When the aqueous-phase reaction of the HF2⁻ anion with the cyclic silicon nitride cluster Si(NH2)2NH(SiH2NH) that breaks the Si–N bond of Si(NH2)2-NH (extra explicit waters: 3, etchant: 1 M, mechanism: associative) is calculated with PBE0-D3(BJ)/SMD//B3LYP-D4 (remark: this method missed its lab check; in ωB97M-V/SMD it lies below a neighboring minimum, so is no barrier from that side), the Gibbs energy of the second transition state relative to the separated reactants (Si-N breaks, 25 °C) is -40.4 kJ/mol.
We ran transition-state theory on optB88-vdW//r2SCAN+rVV10 on the reaction HfCp(NMe2)3 → C11H22HfN3* + H* (by C-H scission; HfCp(NMe2)3 = (cyclopentadienyl)tris(dimethylamido)hafnium) at a full inhibitor layer of iodoethane (bound by EtI → C2H5* + I*; 2.7 per nm²) on clean copper (111) surface (A = 1.48 nm², P = 10 Pa) (remark: not checked against measurements; a product has no bond to the surface, and might desorb; an unconfirmed saddle; the inhibitors move aside, over an unknown barrier; with estimated vibrations) and found that its log10 of the reverse rate constant in s⁻¹ (250 °C) is 11.6.
We ran r2SCAN+rVV10 on a C atom (in C2H5Zn; bonded to 3 H and C) of reacted ZnEt2 (split into C2H5Zn (on W) and C2H5 (on W)) on adsorbate-free W(110) (at a coverage of 0.88/nm²) (remark: other products may be lower) and found that its shortest bond length C-H is 1.09 Å, its longest bond length C-H is 1.10 Å, its bond length C-C is 1.53 Å and its height above the adsorbate-free surface's top heavy atom is 4.1 Å.
When the aqueous cleavage of the Si-N bond of Si(OH)3-NHSiH3 (a cluster model of silicon nitride) by OH⁻ with N(CH3)4⁺ (3 further explicit waters, etchant at 1 mol/L, its parts already together, an alternative to the lowest path found, associative path) is calculated with ωB97M-V/SMD//B3LYP-D4 (remark: this method missed its lab check; ωB97M-V's Si-N barriers are far below those from measured etch rates), the Gibbs energy barrier at 25 °C (largest rise from the reactants or any minimum reached first) is 67.2 kJ/mol.
We ran HSE06 on r2SCAN+rVV10 geometries on boron-doped Ga0.75Sc0.25N, rocksalt phase, doping level 12.5% of cation sites (σ = 0, single SQS configuration, Ga30Sc12B6N48) (remark: the same calculation in r2SCAN+rVV10 missed its lab check) and found that its energy relative to the wurtzite phase is 460.1 meV per formula unit.
When the gas-phase dissociative ionization e⁻ + EtPO3H2 → CH3CH2PO2OH + H⁺ + 2 e⁻ (parent molecule: ethylphosphonic acid) is calculated with B2GP-PLYP-D3(BJ)//ωB97X-D3(BJ) (remark: not checked against measurements), the thermochemical threshold energy at 0 K is 18.36 eV.
When gaseous WBr3 (name: tungsten tribromide) is calculated with binary-encounter-Bethe (BEB) theory on Hartree-Fock orbitals with an ωB97M-V threshold (remark: not checked against measurements; Hartree-Fock's electronic state may differ from DFT's), the total electron-impact ionization cross section at 70 eV is 16.2 Å², the total electron-impact ionization cross section at 100 eV is 15.2 Å², the total electron-impact ionization cross section at 200 eV is 11.6 Å², the total electron-impact ionization cross section at 500 eV is 6.58 Å² and the total electron-impact ionization cross section at 1000 eV is 3.94 Å².
When the Rh(CH2CHCH2)(CO)2/purge/Si2H6/purge sequence for thermal RhSi ALD on MnP-structured RhSi(011) with Si termination (cell axes b < a < c) (doses: 10 Pa for 2 s then 100 Pa for 10 s, with 5 s purges) is calculated with a mean-field microkinetic model on rev-vdW-DF2 (worse than guessing on published processes) (remark: this model missed its lab check; growth from the precursor alone may be false; the model has no sink for the precursor's carbon, so any that stays limits growth; no growth of RhSi, with solid C favoured; that may be false, as this functional puts deposition too far uphill), the net Rh growth per cycle (100 °C) is 0.00 atoms/nm² and the net Si growth per cycle (100 °C) is 0.00 atoms/nm².
When NH2 adsorbed on bare Ni(111) (coverage 1.20 per nm², intact) is calculated with r2SCAN+rVV10 (remark: this method missed its lab check), the adsorption energy (negative if bound) is -2.97 eV.
We ran HISS on N on O's site in amorphous In-Ga-Zn oxide (In:Ga:Zn = 1:3:2) (mean over sites) (remark: a learned potential made the glass; not checked against measurements, and a related check on crystals missed; a single hole may be bound too weakly) and found that its effective correlation energy U is 0.34 eV.
We ran GGA-PBEsol on the band of the antisymmetric Si-H stretch of SiH3 bonded to Si (one mode per cell) at the reacting site after the step SiH4(g) → SiH3* + H* (at the two atoms of one dimer (bare Si and bare Si)) on clean Si0.5Ge0.5(001)-2×1 (cell area 2.5 nm²) (remark: the product may have lower forms) and found that its mean length of the stretching bonds is 1.499 Å.
We ran HSE06 on r2SCAN+rVV10 geometries on erbium-doped HfO2, monoclinic P21/c polymorph, 6.25% cation-site substitution, 1.56% of O sites vacant as compensation (in-plane cell vectors of the polar phase's (001) plane scaled by +2% biaxial strain, own orientation of lowest energy, one special quasi-random Hf30Er2O63 cell) (remark: not checked against measurements; 4f levels left out) and found that its calculated band gap (counting any defect levels) is 5.32 eV.
We ran r2SCAN+rVV10 on one NH3 molecule in a-SiN:H with 20 at.% H (Si44N62H26 model) (static, min.-energy site, 1 cell, d(center–nearest atom) = 2.24 Å in pristine glass, min. contact d(N···Si) = 1.83 Å) (remark: the glass is a bond-switching model; bonds of the glass change; for the intact gas, which may also react with the glass) and found that its harmonic wavenumber of the guest with the glass held still (7th highest mode) is 800 cm-1, its harmonic wavenumber of the guest with the glass held still (8th highest mode) is 760 cm-1, its harmonic wavenumber of the guest with the glass held still (9th highest mode) is 600 cm-1, its harmonic wavenumber of the guest with the glass held still (10th highest mode) is 290 cm-1, its harmonic wavenumber of the guest with the glass held still (11th highest mode) is 250 cm-1 and its harmonic wavenumber of the guest with the glass held still (12th highest mode) is 190 cm-1.
We ran r2SCAN ΔSCF on r2SCAN+rVV10 geometries on a surface O atom (bonded to 2 Si, and to Al of the adsorbate; 1.0 Å below the adsorbate-free surface's top heavy atom) beside reacted AlHMe2 (split into C2H6Al (on O) and H (on Si)) on a-SiO2 (4.1 OH/nm²) (at a coverage of 0.69/nm²) (remark: its lab check passed, but had no case like this; one small patch, and a learned potential made the glass; the surface is metastable, as it has a lower form; other products may be lower) and found that its core-level O 1s binding energy (from the vacuum level of the adsorbate-free surface, calibrated to one measured line) is 539.20 eV, its core-level O 1s binding-energy shift (relative to the substrate's own line) is 1.00 eV, its initial-state part of the O 1s shift (relative to the substrate's own line) is 1.12 eV and its final-state (screening) part of the O 1s shift (relative to the substrate's own line) is -0.12 eV.
When the transition state of the gas-phase ligand exchange Al(CH3)3 + Si2H6 → AlH(CH3)2 + CH3SiH2SiH3 (singlet path) is calculated with ωB97X-D3(BJ), the Al-C distance (breaking bond) is 2.09 Å, the Al-C Mayer bond order (breaking bond) is 0.61, the Si-H distance (breaking bond) is 1.67 Å, the Si-H Mayer bond order (breaking bond) is 0.45, the Al-H distance (forming bond) is 1.67 Å and the Al-H Mayer bond order (forming bond) is 0.44.
We ran CCSD(T)//PBE0-D3(BJ) on the gas-phase reaction Pb(OtBu)2 → Pb(OH)(OtBu) + Me2C=CH2 (remark: not checked against measurements) and found that its reaction enthalpy at 298 K is 60.8 kJ/mol.